Simulation summary

Within HSE06 + transition-state theory with a kT/h prefactor, V_O near the Si₄O₅N₂/Si(001) interface (0.8 Å into the amorphous Si4O5N2 from interface 1, total charge 0, reaction: among the atoms of Si-Si + HF, a step that breaks F-H and forms Si-F and Si-H) (remark: one path at one site in one model; a more direct path may be much lower; an end point may not be fully relaxed; may include a change elsewhere in the stack; more than one step, with one saddle converged; the products have a lower arrangement; not checked against measurements) is found to have a log10 of the zero-point-corrected reverse rate per second (at 125 °C) of -26.6 and a log10 of the zero-point-corrected reverse rate per second (at 400 °C) of -10.3.
Within r²SCAN, the bound F–vacancy pair, with the vacancy on the Si site, in cobalt disilicide in Fm3̄m (F next to 1 Si and 2 Co, including the vacancy's formation, F taken from F2 gas, removed Si referred to the pure element) (remark: not checked against measurements) is found to have a solution energy (without zero-point energy) of 0.47 eV and a solution energy (with zero-point energy) of 0.50 eV.